First-principles data

Within DD-PBE0 on HSE06 geometries, a Ga–vacancy defect pair (GaHf–VO) in ZrHfO4 (Pc) (polar orthorhombic phase, Hf and Zr in alternate (001) planes, charge -2, spin 1/2, on the O site with 2 Hf and 1 Zr at a mean 2.11 Å, about C1 symmetry, nucleus: Hf with 6 O at 2.03 to 2.33 Å, 3.3 Å from the atom with the most spin) (remark: hardly checked against measurements for such a metal; the isotropic part lacks core polarization) is found to have a ¹⁷⁷Hf Fermi contact hyperfine interaction of 1.39 MHz and an axial part (A∥ − A_iso)/2 of the ¹⁷⁷Hf hyperfine tensor of 3.07 MHz.
Y on Hf's site next to a vacancy of O in HfO2 (Pca21) (charge 0, spin 1/2, on the O site with 3 Hf at a mean 2.10 Å, about C1 symmetry, nucleus: Hf with 6 O at 2.02 to 2.22 Å, 3.57 Å from the atom with the most spin) was studied in hybrid DFT (HSE06) (remark: hardly checked against measurements for such a metal; the electron may be partly the host's own; the orbital term is left out, and may be large; the isotropic part lacks core polarization), where its ¹⁷⁷Hf Fermi contact hyperfine interaction equals 68.4 MHz and its axial part (A∥ − A_iso)/2 of the ¹⁷⁷Hf hyperfine tensor equals 9.07 MHz.